We ran the study of adsorption in HSE06 (starting from r2SCAN+rVV10's structures) on the (010) surface of Zn2SbN3 (Cc) and found that its adsorption energy of S by HSE06 is -0.05 eV.
When the (001) surface of epsilon1-copper germanide is calculated with the study of adsorption in HSE06 (starting from r2SCAN's structures), the adsorption energy of S by HSE06 is -0.55 eV.
When the (010) surface of Zn2SnGeN4 (Pc) is calculated with the study of adsorption in HSE06 (starting from r2SCAN+rVV10's structures), the adsorption energy of S by HSE06 is -0.15 eV.
We ran the study of adsorption in HSE06 (starting from r2SCAN+rVV10's structures) on the (100) surface of spinel CuIr2S4 (remark: on one of two sides that nearly tie) and found that its adsorption energy of S by HSE06 is 0.08 eV and its adsorption energy of H less that of S by HSE06 is -1.20 eV.
We ran the study of adsorption in HSE06 (starting from r2SCAN's structures) on the (111) surface of antifluorite distrontium silicide and found that its adsorption energy of S by HSE06 is -2.16 eV.
We ran the study of adsorption in HSE06 (starting from r2SCAN's structures) on the (001) surface of Pt8Ge5As3Se8 (No. 1) (remark: on one of two sides that nearly tie) and found that its adsorption energy of S by HSE06 is 0.83 eV and its adsorption energy of H less that of S by HSE06 is -1.20 eV.
When the (102) surface of MgSiSb2 (No. 122) is calculated with the study of adsorption in HSE06 (starting from r2SCAN's structures), the adsorption energy of S by HSE06 is -0.55 eV.